Computed values

Sn6Sb2AsTe3 (space group C2/m) | r2SCAN+rVV10 | bulk modulus K: 55 GPa
Sr2MgSn (space group Fm-3m) | r2SCAN | bulk modulus K: 28 GPa
CaAg6Sn2 (space group P4/mmm) | r2SCAN | bulk modulus K: 70 GPa
La3Ir2Si2 (space group Cmcm) | r2SCAN | bulk modulus K: 97 GPa
VCoRuZn (space group F-43m) | r2SCAN | bulk modulus K: 209 GPa
Sr3PtZn (space group P21/m) | r2SCAN | bulk modulus K: 24 GPa
AlZr3N2 (space group P63/mmc) | r2SCAN | bulk modulus K: 177 GPa
ScHfCu2Al4 (space group Amm2) | r2SCAN | bulk modulus K: 117 GPa
Y2MgAg (space group P4/mmm) | r2SCAN | bulk modulus K: 56 GPa
Cu2CdO4 (space group I41/a) | r2SCAN | bulk modulus K: 149 GPa
Ca2IrZn7 (space group P-4m2) | r2SCAN | bulk modulus K: 75 GPa
SrCa2Ag2Sn2 (space group R-3m) | r2SCAN | bulk modulus K: 40 GPa
Ga5P3Te2S (space group Pmm2) | r2SCAN | bulk modulus K: 60 GPa
ordered PbZr0.75Ti0.25O3 (space group Cm) | r2SCAN | bulk modulus K: 124 GPa
Mg2FeCoGe2 (space group Ibam) | r2SCAN | bulk modulus K: 82 GPa
PdBi4 (space group P4/nbm) | r2SCAN+rVV10 | bulk modulus K: 64 GPa